Simulation summary

r2SCAN with semicore states gives an O atom (bonded to 1 In and 2 Ga at 1.78 to 2.05 Å) in amorphous indium-gallium oxide (1:2 In:Ga) (defect-free, melt-quenched sample 7) (remark: such values missed their lab check; a learned potential made the glass) a ¹⁷O NMR quadrupolar coupling parameter C_Q of 4.81 MHz.
LAK on r2SCAN geometries gives an O atom (bonded to 3 Ga at 1.81 to 2.14 Å) in amorphous Ga-Zn oxide (Ga:Zn = 5:1) (defect-free, quenched sample 7) (remark: such values missed their lab check; a learned potential made the glass) a ¹⁷O NMR quadrupolar coupling parameter C_Q of 3.40 MHz.
LAK on r2SCAN geometries predicts that an O atom (bonded to 2 Ga and 1 Zn; 2.86 Å from the defect) at an O vacancy with one H 2.9 Å away (charge -1; as H on metal; the missing O was bonded to 1 In, 1 Ga and 2 Zn; the metals nearest to the vacant site are Ga at 1.7 Å, In at 1.9 Å, Zn at 2.2 Å, Zn at 2.3 Å and In at 3.6 Å) in amorphous mixed oxide of indium, gallium and zinc in the atomic proportions 3:2:1 (remark: such values missed their lab check; a learned potential made the glass; it may ionize in a larger cell; metals trap two of the electrons, and in HSE06 such forms are almost never as stable as charge +1) has a ¹⁷O NMR quadrupolar coupling parameter C_Q of 4.70 MHz.
LAK on r2SCAN geometries gives an O atom (bonded to 1 In and 3 Ga; to 1 In and 2 Ga without the defect; 2.70 Å from the defect) at an O vacancy with two H 3.9 and 4.1 Å away (charge 0; as two H on metals; the missing O was bonded to 3 Ga; the metals nearest to the vacant site are Ga at 2.1 Å, Ga at 2.1 Å, Ga at 2.8 Å, Ga at 2.9 Å and Ga at 2.9 Å) in amorphous indium-gallium oxide (1:5 In:Ga) (remark: such values missed their lab check; a learned potential made the glass; includes a lasting rearrangement of the glass) a ¹⁷O NMR quadrupolar coupling parameter C_Q of 1.99 MHz.
HSE06 on r2SCAN geometries gives an O atom (bonded to 2 In and 1 Ga; to 3 In and 1 Ga without the defect; 2.79 Å from the defect) at an O vacancy (charge +2; the missing O was bonded to 4 In; nearest metals In at 2.3 Å, In at 2.3 Å, In at 2.5 Å, In at 2.7 Å and Ga at 3.8 Å) in amorphous In-Ga oxide (In:Ga = 2:1) (remark: such values missed their lab check; a learned potential made the glass; the sign means little, as η is near 1) a ¹⁷O NMR quadrupolar coupling parameter C_Q of 4.44 MHz.
DFT (r2SCAN) predicts that an O atom (bonded to 2 In, 1 Ga and 1 Zn; 3.36 Å from the defect) at an O vacancy (charge 0; the missing O was bonded to 1 In and 2 Ga; nearest metals Ga at 1.6 Å, In at 1.7 Å, Ga at 2.2 Å, Zn at 2.9 Å and In at 3.1 Å) in amorphous In-Ga-Zn oxide (In:Ga:Zn = 2:3:1) (remark: such values missed their lab check; a learned potential made the glass; the sign means little, as η is near 1) has a ¹⁷O NMR quadrupolar coupling parameter C_Q of 2.01 MHz and a quadrupolar asymmetry of 0.93.
HSE06 on r2SCAN geometries gives an O atom (bonded to 2 Ga and 2 Zn; 3.98 Å from the defect) at an O vacancy with one H 2.8 Å away (charge -1; as H on metal; the missing O was bonded to 2 Ga and 1 Zn; the metals nearest to the vacant site are Ga at 1.5 Å, Zn at 1.9 Å, Ga at 2.1 Å, Zn at 3.3 Å and Ga at 3.4 Å) in amorphous Ga-Zn oxide (Ga:Zn = 1:1) (remark: such values missed their lab check; a learned potential made the glass; metals trap two of the electrons) a ¹⁷O NMR quadrupolar coupling parameter C_Q of 3.08 MHz.